When CuNi3Y3 [Cmcm, orthorhombic] is calculated with DFT-r2SCAN, the E_form is -0.3 eV atom⁻¹.
We ran DFT-r2SCAN on Ru4Am3BiO14 [R-3m, rhombohedral] and found that its E_form is -1.9 eV atom⁻¹.
We ran DFT-r2SCAN on IrMnCeSi2 [I-4m2, tetragonal] and found that its E_form is -0.9 eV atom⁻¹.
When UIn2Ra3O9 [P-3m1, trigonal] is calculated with DFT-r2SCAN, the E_form is -2.8 eV atom⁻¹.
When CmMnPO [P4/nmm, tetragonal] is calculated with DFT-r2SCAN, the E_form is -2.1 eV atom⁻¹.
We ran r2SCAN+rVV10 on HgCsCl3 [P32, trigonal] and found that its E_form is -1.5 eV atom⁻¹.
We ran r2SCAN+rVV10 on Na5I4Cl [I4/mmm] and found that its E_form is -1.6 eV atom⁻¹.
When Zn2BiLi3O6 [C2/m, monoclinic] is calculated with DFT-r2SCAN, the E_form is -1.6 eV atom⁻¹.
We ran DFT-r2SCAN on YAu8 [I4/mmm] and found that its E_form is -0.3 eV atom⁻¹.
When TlCsBr2 [R-3m, rhombohedral] is calculated with r2SCAN+rVV10, the E_form is -1.5 eV atom⁻¹.
We ran r2SCAN+rVV10 on MnBaSe2 [P21/c, monoclinic] and found that its E_form is -1.6 eV atom⁻¹.
When Pd7HfP2 [I4/mmm, tetragonal] is calculated with DFT-r2SCAN, the E_form is -0.7 eV atom⁻¹.
When Zn2Rh3Mg3B [P-62m, hexagonal] is calculated with DFT-r2SCAN, the E_form is -0.5 eV atom⁻¹.
When Sn2Pt2Sr [P4/nmm, tetragonal] is calculated with DFT-r2SCAN, the E_form is -0.9 eV atom⁻¹.
We ran DFT-r2SCAN on Pt2Ge3 [Pnma, orthorhombic] and found that its E_form is -0.4 eV atom⁻¹.
We ran DFT-r2SCAN on PdLiPSe4 [I4/mcm, tetragonal] and found that its E_form is -0.5 eV atom⁻¹.